With r2SCAN, we obtain for In2Al2As3Sb (space group Fmm2, orthorhombic) a computed E_g (direct) of 0.907 eV. Calculations on Ca2ZrO4 (space group I4/mmm, tetragonal) with HSE06 (remark: doubtful) yield a CBM effective mass of 0.52 m0. With HSE06, we obtain for Hf2TiCrN4 (space group Imma, orthorhombic) (Imma order with 46% unlike pairs) a magnetic moment per atom of 0.23 Bohr magnetons per atom. Calculations on Ta2Mo3 (space group I4/mmm, tetragonal) with PET-OMat-S (machine-learned potential) yield a C44 of 68.90 GPa, a polycrystalline Poisson's ratio ν (Hill average) of 0.338, a longitudinal sound velocity v_l (polycrystalline) of 5.144 km s⁻¹, a shear sound speed (polycrystalline) of 2.546 km s⁻¹ and a Debye temperature from elastic constants of 333.3 K.